Computed values

When a neutral H_i center in orthorhombic Al9Nb2Ta (Immm, No. 71) (36-atom cell, from the pure elements) is calculated with TPSS (remark: doubtful: it includes the strain energy of another functional's geometry), the E_form is 0.67 eV.
When a neutral Vac_Al center (next to 1 As and 3 P) in trigonal Al2AsP (P3m1, No. 156) (32-atom cell, from the pure elements) is calculated with r2SCAN (remark: doubtful: it includes the strain energy of another functional's geometry), the E_form is 5.05 eV.
We ran PBEsol on a neutral Vac_Ti center (site 3 of 3) in trigonal HfN3Ti2 (P-3m1, No. 164) (48-atom cell, from the pure elements) and found that its E_form is 4.03 eV.
When a neutral K vacancy in KNbO3 (Amm2) (30-atom cell, from the pure elements) is calculated with PBEsol (remark: doubtful: it includes the strain energy of another functional's geometry), the E_form is 4.61 eV.
We ran PBEsol on a neutral W vacancy (site 2 of 2) in W3MoTe8 (P-6m2) (36-atom cell, from the pure elements) (remark: doubtful: it includes the strain energy of another functional's geometry) and found that its E_form is 2.59 eV.
When a neutral In_Sb center in orthorhombic AsIn4P2Sb (Amm2, No. 38) (32-atom cell, from the pure elements) is calculated with LDA (remark: doubtful: it includes the strain energy of another functional's geometry), the E_form is 1.32 eV.
When a neutral Vac_Ni center (site 2 of 2) in orthorhombic CoNi3Si8 (Cmmm, No. 65) (24-atom cell, from the pure elements) is calculated with MACE-MPA-0 (machine-learned potential), the E_form is 2.46 eV.
We ran PBEsol on a neutral Vac_Si center in trigonal ISi2Y3 (P-3m1, No. 164) (24-atom cell, from the pure elements) and found that its E_form is 1.78 eV.
When a neutral S vacancy in MnS (R-3m) (28-atom cell, Mn-rich) is calculated with r2SCAN, the E_form is 1.81 eV.
We ran vdW-DF-C09 on a neutral Vac_Te center (next to 3 Ti) in trigonal TaTe4Ti (P-3m1, No. 164) (24-atom cell, from the pure elements) (remark: doubtful: it includes the strain energy of another functional's geometry) and found that its E_form is 2.93 eV.
We ran r2SCAN on a neutral Y vacancy in fergusonite YNbO4 (C2/c) (24-atom cell, from the pure elements) and found that its E_form is 15.80 eV.
When a neutral Au-on-Ag antisite (next to 2 Ag, 1 Au, 5 Cu and 4 Sn) in AuAg3Cu8Sn4 (Cm) (32-atom cell, from the pure elements) is calculated with PBE, the E_form is -0.20 eV.
When a neutral Se vacancy (next to 2 Sn and 1 Zr) in ZrSnS2Se2 (Pm) (24-atom cell, from the pure elements) is calculated with PET-OMat-S (machine-learned potential) (remark: doubtful: it includes the strain energy of another functional's geometry), the E_form is 0.76 eV.
When a neutral Vac_Se center (next to 3 Mo) in hexagonal MoSe4W (P-6m2, No. 187) (24-atom cell, from the pure elements) is calculated with PET-OMat-S+D3(BJ) (machine-learned potential), the E_form is 3.31 eV.
When a neutral N interstitial in InAl4 (I4/mmm) (25-atom cell, In-rich) is calculated with PBE, the E_form is -1.19 eV.
When a neutral Sb_Bi center (site 3 of 4) in trigonal Bi4Sb2SeTe5 (P3m1, No. 156) (36-atom cell, from the pure elements) is calculated with SevenNet-0+D3(BJ) (machine-learned potential), the E_form is 0.28 eV.